Simulation summary

free-standing HfO2 slab (parent phase: polar orthorhombic Pca21, orientation: (110), cation layers: 6), uncapped clean surfaces, c-axis polar by r2SCAN+rVV10 (remark: not checked against measurements) → out-of-plane distance between metal-ion layers 1 and 2, numbered from each free surface and averaged over the two 1.280 angstrom, out-of-plane distance between metal-ion layers 2 and 3, numbered from each free surface and averaged over the two 2.238 angstrom, out-of-plane distance between metal-ion layers 3 and 4, numbered from each free surface and averaged over the two 1.421 angstrom
free-standing ZrO2 slab (parent phase: polar orthorhombic Pca21, orientation: (110), cation layers: 8), polar c direction, ε∥ = +1.5% (biaxial), both faces bare by r2SCAN+rVV10 (remark: not checked against measurements) → out-of-plane distance between metal-ion layers 1 and 2, numbered from each free surface and averaged over the two 1.276 angstrom, out-of-plane distance between metal-ion layers 2 and 3, numbered from each free surface and averaged over the two 2.224 angstrom, out-of-plane distance between metal-ion layers 3 and 4, numbered from each free surface and averaged over the two 1.466 angstrom, out-of-plane distance between metal-ion layers 4 and 5, numbered from each free surface and averaged over the two 2.127 angstrom